{"formula": "tetragonal YSc₂ZnN", "sg": "P4/mmm, No. 123", "xc": "PBEsol+U+D3(BJ)", "density of states within about 0.2 eV of the Fermi level [states/eV per atom]": 0.823, "shear modulus (Hill average) [GPa]": 75.86, "Young's modulus (Hill average) [GPa]": 185.1, "elastic constant C11 [GPa]": 212.9, "elastic constant C12 [GPa]": 81.88, "elastic constant C13 [GPa]": 39.38}
{"formula": "trigonal ZrTaS₂Te₂", "sg": "P3m1, No. 156", "case": "-3.6% uniaxial strain along [1-100]", "xc": "LDA", "density of states within about 0.2 eV of the Fermi level [states/eV per atom]": 0.589}
{"formula": "trigonal Fe₅Sn", "sg": "P3̄m1, No. 164", "xc": "r2SCAN", "density of states within about 0.2 eV of the Fermi level [states/eV per atom]": 0.521, "spin polarisation near the Fermi level [%]": -34.78, "largest spin moment on one atom [μB]": 2.852}
{"formula": "orthorhombic V₂Pt₃", "sg": "Immm, No. 71", "case": "+3% biaxial strain in the (100) plane, other dimensions held", "xc": "OFR2", "density of states within about 0.2 eV of the Fermi level [states/eV per atom]": 0.862}
{"formula": "tetragonal V₃NbMn₂", "sg": "P4/mmm, No. 123", "xc": "LDA", "density of states within about 0.2 eV of the Fermi level [states/eV per atom]": 0.699}
{"formula": "Y2Mn2Ga2C", "sg": "C2/m", "xc": "PBEsol", "density of states within about 0.2 eV of the Fermi level [states/eV per atom]": 0.598, "spin polarisation near the Fermi level [%]": 6.95, "largest spin moment on one atom [μB]": 0.599}
{"formula": "monoclinic Ir₅NiGe₄", "sg": "Pm, No. 6", "xc": "BEEF-vdW", "density of states within about 0.2 eV of the Fermi level [states/eV per atom]": 0.742}
{"formula": "monoclinic Mo₂WRu₄Co", "sg": "C2/m, No. 12", "case": "at 10 GPa", "xc": "OFR2", "density of states within about 0.2 eV of the Fermi level [states/eV per atom]": 0.840}
{"formula": "tetragonal SrWNiAs₂", "sg": "I4̄m2, No. 119", "xc": "HISS", "density of states within about 0.2 eV of the Fermi level [states/eV per atom]": 0.549}
{"formula": "monoclinic SnV₂S₂Se₄", "sg": "C2/m, No. 12", "xc": "rVV10", "density of states within about 0.2 eV of the Fermi level [states/eV per atom]": 0.493}
{"formula": "AlB2-type TaB2", "sg": "P6/mmm", "case": "+3% biaxial strain in the (10-10) plane, other dimensions held", "xc": "PBEsol+SOC", "density of states within about 0.2 eV of the Fermi level [states/eV per atom]": 0.371, "mean Fermi velocity [10⁵ m/s]": 7.847}
{"formula": "monoclinic AlIn₃N₃As", "sg": "Pm, No. 6", "xc": "r²SCAN+rVV10", "density of states within about 0.2 eV of the Fermi level [states/eV per atom]": 0.089}
{"formula": "trigonal Hf₆C", "sg": "P3̄1m, No. 162", "xc": "PBEsol", "density of states within about 0.2 eV of the Fermi level [states/eV per atom]": 0.701, "shear modulus (Hill average) [GPa]": 71.05, "Young's modulus (Hill average) [GPa]": 179.3, "elastic constant C11 [GPa]": 221.2, "elastic constant C12 [GPa]": 68.13, "elastic constant C13 [GPa]": 82.11}
{"formula": "ZrNiAs", "sg": "Cmcm", "xc": "LDA", "density of states within about 0.2 eV of the Fermi level [states/eV per atom]": 0.795}
{"formula": "rhombohedral AgCu", "sg": "R3̄m, No. 166", "case": "-1.5% uniaxial strain along [0001]", "xc": "PBEsol", "density of states within about 0.2 eV of the Fermi level [states/eV per atom]": 0.286, "mean Fermi velocity [10⁵ m/s]": 12.10, "energy relative to the unstrained cell [meV/atom]": 1.955, "uniaxial stress, positive in tension [GPa]": -2.683}
{"formula": "In2Pb7", "sg": "P-31m", "case": "on the lattice of In2Sn7", "xc": "PBEsol", "density of states within about 0.2 eV of the Fermi level [states/eV per atom]": 0.393}
{"formula": "Eu2BiSb2", "sg": "Immm", "case": "at 0.5 GPa", "xc": "PBEsol", "density of states within about 0.2 eV of the Fermi level [states/eV per atom]": 1.947, "spin polarisation near the Fermi level [%]": 82.33, "largest spin moment on one atom [μB]": 6.519}
{"formula": "rhombohedral TaNbRuCo₃", "sg": "R3m, No. 160", "case": "+2.4% biaxial strain in the (11-20) plane", "xc": "r2SCAN", "density of states within about 0.2 eV of the Fermi level [states/eV per atom]": 0.947, "spin polarisation near the Fermi level [%]": -6.76, "largest spin moment on one atom [μB]": 1.594}
{"formula": "Ru5Mo3", "sg": "P4/mmm", "case": "on the lattice of W5Mo3", "xc": "MS-B86bl", "density of states within about 0.2 eV of the Fermi level [states/eV per atom]": 0.953}
{"formula": "hexagonal V₃N", "sg": "P6̄m2, No. 187", "xc": "LDA", "density of states within about 0.2 eV of the Fermi level [states/eV per atom]": 1.076, "mean Fermi velocity [10⁵ m/s]": 2.307}
{"formula": "orthorhombic Mo₅Ir", "sg": "Amm2, No. 38", "xc": "PBEsol", "remark": "doubtful", "density of states within about 0.2 eV of the Fermi level [states/eV per atom]": 1.143}
{"formula": "rhombohedral Sc₂YS", "sg": "R3̄m, No. 166", "xc": "PBEsol", "density of states within about 0.2 eV of the Fermi level [states/eV per atom]": 1.322, "mean Fermi velocity [10⁵ m/s]": 1.732, "shear modulus (Hill average) [GPa]": 27.90, "Young's modulus (Hill average) [GPa]": 72.59, "elastic constant C11 [GPa]": 108.5, "elastic constant C12 [GPa]": 36.92}
{"formula": "rhombohedral Ag₃Sn₄", "sg": "R3̄m, No. 166", "xc": "vdW-DF2", "remark": "doubtful: the k-mesh, or the interpolation on it, may be too coarse", "density of states within about 0.2 eV of the Fermi level [states/eV per atom]": 0.420}
{"formula": "tetragonal NiCu₃Al", "sg": "I4mm, No. 107", "case": "at 7.5 GPa", "xc": "vdW-DF-cx", "density of states within about 0.2 eV of the Fermi level [states/eV per atom]": 0.420}